According to r2SCAN+rVV10, antimony(V) oxide (Sb₂O₅) in No. 15 (non-spin-polarized) has a mass per unit volume of 6.73 g/cm3 and a cohesive energy (E_coh) of 4.33 eV/atom. Experimentally, Sb2O5 (C2/c) has a density of 6.7 g/cm³ and a cohesive energy of 4.2 eV per atom. At the r2SCAN level, SrFe4C3 in P4/mmm shows a mass per unit volume of 6.08 g/cm3, a ΔE vs. competing phases of 275 meV/atom, a cohesive energy (E_coh) of 5.20 eV/atom and a density of states at the Fermi level of 0.29 per eV per atom. According to r2SCAN, Ni₆SiB in No. 26 has a V/N of 10.0 Å³ per atom. According to r2SCAN, ReB2-type ruthenium diboride in No. 194 has a net magnetization of 0.00 μB per atom. At the HSE06 level, aluminum arsenate (AlAsO₄) in No. 65 shows a calculated electronic band gap of 3.62 eV. At the r2SCAN+rVV10 level, PdReP₂ in No. 58 shows a net magnetization of 0.00 μB per atom. At the r2SCAN level, the (100) surface of Bi2Fe2O7 in Ima2 (remark: perhaps lowered by a distortion) shows a surface energy γ of 1.02 J m-2. According to DFT (r2SCAN), FeBiO₄ in No. 13 (start: r²SCAN) has a r2SCAN mean-field band gap underlying one-shot GW of 0.13 eV. At the HSE06 level, elpasolite Rb2NaAlF6 in Fm-3m shows a calculated smallest valence-to-conduction band separation at the same k-point of 9.46 eV. According to r2SCAN, Mo₃VS₈ in No. 187 has a bulk elastic modulus of 41 GPa. At the r2SCAN level, lithium oxide (Li₂O) in No. 174 shows a net magnetization of 0.00 μB per atom. According to r2SCAN, NbHfLaO₅ in No. 55 has a V/N of 13.7 Å³ per atom.